Calculations on L12 Pd₃Y (space group Pm3̄m, cubic) with r²SCAN yield a lowest optical phonon frequency at Γ (imaginary shown as negative) of 121.8 cm^-1. Calculations on monoclinic FInSe (space group C2/m, monoclinic) with rev-vdW-DF2 yield a lowest optical phonon frequency at Γ (imaginary shown as negative) of 62.56 cm^-1. With PET-OMat-S+D3(BJ) (machine-learned potential), we obtain for monoclinic Bi₃ScSe₄Te₂ (space group Cm, monoclinic) a lowest optical phonon frequency at Γ (imaginary shown as negative) of 38.73 cm^-1. With SevenNet-l3i5 (machine-learned potential), we obtain for rhombohedral NbO₄Zr (space group R3̄m, rhombohedral) a lowest optical phonon frequency at Γ (imaginary shown as negative) of 89.74 cm^-1. With PET-MAD-S 1.6+D3(BJ) (machine-learned potential), we obtain for C9H6FeO8 (space group P-1) a lowest optical phonon frequency at Γ (imaginary shown as negative) of 38.96 cm^-1. Calculations on triclinic ordered CuSn₀.₅Si₀.₅H₆ (space group P1̄, triclinic) with SevenNet-0 (machine-learned potential) yield a lowest optical phonon frequency at Γ (imaginary shown as negative) of 22.56 cm^-1. With GGA-PBEsol, we obtain for tetragonal S₄Sr₃Zn (space group P4/mmm, tetragonal) a lowest optical phonon frequency at Γ (imaginary shown as negative) of -166.6 cm^-1. Calculations on rhombohedral Al₃SSe₃ (space group R3̄m, rhombohedral) with GGA-PBEsol yield a lowest optical phonon frequency at Γ (imaginary shown as negative) of 80.73 cm^-1. With PET-MAD-S 1.6+D3(BJ) (machine-learned potential), we obtain for triclinic C₆H₂₂Br₄N₂Sn (space group P1̄, triclinic) a lowest optical phonon frequency at Γ (imaginary shown as negative) of 31.76 cm^-1. Calculations on rhombohedral Na₄P₂Sn (space group R3̄m, rhombohedral) with MACE-MPA-0 (machine-learned potential) yield a lowest optical phonon frequency at Γ (imaginary shown as negative) of -66.05 cm^-1. Calculations on zinc-blende GaSb (space group F-43m) (-0.8% biaxial strain in the (001) plane) with r²SCAN yield a lowest optical phonon frequency at Γ (imaginary shown as negative) of 226.1 cm^-1. With BEEF-vdW, we obtain for tetragonal NbO₄Tl₃ (space group I4̄2m, tetragonal) a lowest optical phonon frequency at Γ (imaginary shown as negative) of -70.44 cm^-1. Calculations on NiPbH6 (space group R-3m) with GGA-PBEsol yield a lowest optical phonon frequency at Γ (imaginary shown as negative) of -37.78 cm^-1, an ε∞ (isotropic average) of 10.22, a n_avg (long-wavelength limit, mean over directions) of 3.197 and a birefringence n∥ − n⊥ relative to the optic axis of 0.031. Calculations on tetragonal F₄Gd₃O₂ (space group I4/mmm, tetragonal) with GGA-PBEsol yield a lowest optical phonon frequency at Γ (imaginary shown as negative) of 67.75 cm^-1. With GGA-PBEsol, we obtain for Na3Ag3Bi2 (space group R-3m) a lowest optical phonon frequency at Γ (imaginary shown as negative) of 35.45 cm^-1, a R(589 nm) of 61.39 %, a 589 nm refractive index of 2.861, an optical constant k at λ = 589 nm of 3.838, a 193 nm refractive index of 0.711 and an optical constant k at λ = 193 nm of 1.521. With MACE-MPA-0 (machine-learned potential), we obtain for hexagonal Au₆TiY₂ (space group P6/mmm, hexagonal) a lowest optical phonon frequency at Γ (imaginary shown as negative) of 15.01 cm^-1. Calculations on cubic Al₃Np (space group Pm3̄m, cubic) (uniaxial [110] strain of +1.5%) with GGA-PBEsol (remark: not the ground state) yield a lowest optical phonon frequency at Γ (imaginary shown as negative) of 179.3 cm^-1. With PET-OMAD-S (machine-learned potential), we obtain for tetragonal Ag₅MgZn₂ (space group I4/mmm, tetragonal) a lowest optical phonon frequency at Γ (imaginary shown as negative) of -35.34 cm^-1. Calculations on monoclinic Ag₂Bi₂SbSn (space group Cm, monoclinic) with HSE yield a lowest optical phonon frequency at Γ (imaginary shown as negative) of 27.50 cm^-1. With GGA-PBEsol, we obtain for cubic LiNbRhTl (space group F4̄3m, cubic) a lowest optical phonon frequency at Γ (imaginary shown as negative) of 153.8 cm^-1 and a birefringence n∥ − n⊥ relative to the optic axis of 0.000. With PET-MAD-S 1.6 (machine-learned potential), we obtain for AgAu2AsTe4 (space group I-42m) a lowest optical phonon frequency at Γ (imaginary shown as negative) of 14.94 cm^-1. Calculations on monoclinic Cl₂NiOPt (space group C2/c, monoclinic) with MACE-MPA-0 (machine-learned potential) (remark: doubtful: it relaxed to a cell whose proportions differ from the given one's by over 8%) yield a lowest optical phonon frequency at Γ (imaginary shown as negative) of 43.84 cm^-1. Calculations on monoclinic Al₂Co₃Ni (space group Cm, monoclinic) with MACE-MPA-0 (machine-learned potential) yield a lowest optical phonon frequency at Γ (imaginary shown as negative) of 99.59 cm^-1. With PET-OMat-S (machine-learned potential), we obtain for Zr4Ni5Pt3Sn4 (space group P-43m) a lowest optical phonon frequency at Γ (imaginary shown as negative) of -54.44 cm^-1. With MACE-MPA-0 (machine-learned potential), we obtain for orthorhombic CaMgO₁₀Ta₄ (space group Amm2, orthorhombic) (remark: doubtful: it relaxed to a cell whose proportions differ from the given one's by over 8%) a lowest optical phonon frequency at Γ (imaginary shown as negative) of -51.82 cm^-1. With PET-OMat-S (machine-learned potential), we obtain for Nb2P (space group Pnma) a lowest optical phonon frequency at Γ (imaginary shown as negative) of 97.46 cm^-1. With PET-OMAD-S (machine-learned potential), we obtain for NaLiLuSbS4 (space group P2/m) a lowest optical phonon frequency at Γ (imaginary shown as negative) of 35.93 cm^-1. Calculations on hexagonal Ba₃BiNa₃Sb₂ (space group P6̄2m, hexagonal) with PET-OMat-S (machine-learned potential) yield a lowest optical phonon frequency at Γ (imaginary shown as negative) of 56.48 cm^-1. With PET-OMat-S (machine-learned potential), we obtain for w-indium nitride a lowest optical phonon frequency at Γ (imaginary shown as negative) of 87.54 cm^-1. With SevenNet-0 (machine-learned potential), we obtain for Ba2Zn7Al (space group P-4m2) a lowest optical phonon frequency at Γ (imaginary shown as negative) of 33.69 cm^-1. Calculations on SnPt2O6 (space group C2/m) with SevenNet-l3i5+D3(BJ) (machine-learned potential) yield a lowest optical phonon frequency at Γ (imaginary shown as negative) of 63.70 cm^-1. Calculations on monoclinic Au₅Mn (space group C2/m, monoclinic) with PET-OMat-S (machine-learned potential) yield a lowest optical phonon frequency at Γ (imaginary shown as negative) of 50.73 cm^-1.